Calculated properties

Q: What does r2SCAN+rVV10 give for Y₂PdTe₃ (space group Pnma, No. 62)?
A: The distance to the next valence band is 0.00 eV.

Task: estimate the r2SCAN+U result for Ag₃Ni₂RhO₆ (space group C2/m, No. 12).
Answer: mean Bader charge (Ag) 0.55 e, mean Bader charge (Ni) 1.38 e, mean Bader charge (Rh) 1.63 e and mean Bader charge (O) -1.01 e

Q: What does r2SCAN+rVV10 give for C₁₆H₁₂FeN₈ (space group C2/c, No. 15)?
A: The mean Bader basin volume (Fe) is 7.8 Å³, the mean Bader basin volume (C) is 9.9 Å³, the mean Bader basin volume (N) is 15.8 Å³ and the mean Bader basin volume (H) is 6.3 Å³.

Task: estimate the r²SCAN result for TaRh₄In₃ (space group P4/mmm, No. 123).
Answer: mean interband ε2 from 800 to 2500 nm 33

Q: What does r²SCAN give for CaAu₂ZnAl (space group I4̄m2, No. 119)?
A: The plasma frequency is 6.31 eV, the rms Fermi velocity is 8.28 ×10⁵ m/s, the resistivity times mean free path is 10.7 ×10⁻¹⁶ Ω m², the lowest plasma frequency is 5.39 eV, the highest plasma frequency is 6.72 eV and the resistivity times mean free path along best axis is 9.24 ×10⁻¹⁶ Ω m².

Q: What does r2SCAN shifted to the HSE06 gap give for BaMg₂Hf₂O₇ (space group I4/mmm, No. 139)?
A: The refractive index at long wavelengths is 1.92, the electronic permittivity is 3.70, the refractive index at 589 nm is 1.95, the birefringence at long wavelengths is 0.016, the birefringence at 589 nm is 0.019 and the Abbe number is 46.

Task: estimate the r²SCAN result for the 193Ir Mössbauer spectrum of Ba2IrPtZn6 (space group Fm-3m).
Answer: isomer shift against Ir metal (Ir) 0.48 mm/s and quadrupole splitting (Ir) 0.00 mm/s

Task: estimate the r2SCAN+rVV10 result for Sr₃AsN (space group P2₁/m, No. 11).
Answer: distance to the next valence band 0.04 eV

Task: estimate the r²SCAN result for Sr2Cu4GaGe3 (space group P-4m2).
Answer: quadrupole coupling size (Ga) 25.8 MHz and highest NQR line (Ga) 12.9 MHz

Q: What does r²SCAN give for Rh₃Zn₂Ge (space group P3̄m1, No. 164)?
A: The electrons per atom (filled shells, Ge 4p) is 2.9 and the band centre from the Fermi level (filled shells, Ge 4p) is -4.70 eV.

Q: What does r²SCAN give for MnNi2Zn (space group Fm-3m)?
A: The mean Bader basin volume (Mn) is 10.8 Å³, the mean Bader basin volume (Ni) is 12.7 Å³ and the mean Bader basin volume (Zn) is 11.4 Å³.

Q: What does r2SCAN shifted to the HSE06 gap give for RbBiOsO₆ (space group P312, No. 149)?
A: The onset of direct absorption at 10 per μm is 1.37 eV, the direct absorption at 589 nm is 53 per μm and the efficiency of an ideal solar cell 0.5 μm thick by direct absorption is 28.7 %.

Q: What does r²SCAN give for Bi7O4(PO4)4 (space group P-1)?
A: The elastic constant (C24) is -12.3 GPa, the elastic constant (C25) is 5.8 GPa, the elastic constant (C26) is -2.1 GPa, the elastic constant (C34) is -6.4 GPa, the elastic constant (C35) is 2.0 GPa and the elastic constant (C36) is 2.1 GPa.

Q: What does r²SCAN give for Ba₄RhO₆ (space group I4/mmm, No. 139)?
A: The Curie temperature is 123 K, the mean field temperature is 481 K, the Curie Weiss temperature is 481 K and the magnon bandwidth is 637 meV.

Q: What does r²SCAN give for LaY6Sc (space group P4/mmm)?
A: The elastic constant (C11) is 51.3 GPa, the elastic constant (C12) is 25.8 GPa, the elastic constant (C13) is 31.1 GPa, the elastic constant (C33) is 55.8 GPa, the elastic constant (C44) is 37.5 GPa and the elastic constant (C66) is 32.5 GPa.

Task: estimate the r2SCAN+rVV10 result for C₄H₁₄Cl₄HgN₂ (space group P2₁/c, No. 14).
Answer: bulk modulus 22 GPa

Q: What does r²SCAN give for Pd5CuGe (space group C2/c)?
A: The calculated band gap is 0.00 eV.

Q: What does r²SCAN give for Hf₅Zn₄Al (space group P4/mmm, No. 123)?
A: The plasma frequency is 2.78 eV, the rms Fermi velocity is 3.82 ×10⁵ m/s, the resistivity times mean free path is 25.8 ×10⁻¹⁶ Ω m², the lowest plasma frequency is 1.75 eV, the highest plasma frequency is 3.18 eV and the resistivity times mean free path along best axis is 20.5 ×10⁻¹⁶ Ω m².

Task: estimate the r²SCAN result for AcSbO2Se (space group Cmcm).
Answer: hole mass (along a) 0.82 m_e, hole mass (along c) 0.89 m_e and hole mass (along b) 3.5 m_e

Task: estimate the HSE result for C₉H₄Cl₆O₄ (space group P2₁, No. 4).
Answer: calculated band gap 4.94 eV

Task: estimate the r²SCAN result for Ba₈NiAu₂ (space group C2/m, No. 12).
Answer: volume 48.2 Å³/atom

Q: What does r²SCAN give for Hf₂Zr₃Al (space group Pmc2₁, No. 26)?
A: The resistivity times mean free path along worst axis is 25.9 ×10⁻¹⁶ Ω m².

Q: What does r²SCAN give for PuMg₂H₇ (space group P4₁2₁2, No. 92)?
A: The calculated least direct gap is 0.29 eV and the calculated band gap with spin-orbit coupling is 0.00 eV.

Q: What does r²SCAN give for HfTi₃N₂ (space group Amm2, No. 38)?
A: The states at the Fermi level is 0.45 per eV per atom.